Formula  Symmetry  Method  Result
IrSnTe  P21/c, no. 14  GGA-PBEsol  frequency of the lowest Γ-point optical mode (negative values denote imaginary frequencies) 68.16 1/cm
LaY2Sn  P4mm, no. 99  GGA-PBEsol  frequency of the lowest Γ-point optical mode (negative values denote imaginary frequencies) 85.73 1/cm; phonon-limited basal-plane resistivity at 300 K 88.90 uOhm cm; phonon-limited resistivity along the c axis at 300 K 71.86 uOhm cm; electron-phonon coupling constant λ 0.680; conduction-electron mean free path at 300 K 2.237 nm
BaMgOS  P63mc, no. 186  r²SCAN  frequency of the lowest Γ-point optical mode (negative values denote imaginary frequencies) 52.25 1/cm; mean electronic dielectric constant ε∞ 3.776; isotropically averaged refractive index n(λ → ∞) 1.943; birefringence (ne − no) -0.083
MgCu2SiSeTe3  Cm, no. 8  PET-MAD-S 1.6+D3(BJ) (machine-learned potential)  frequency of the lowest Γ-point optical mode (negative values denote imaginary frequencies) 52.34 1/cm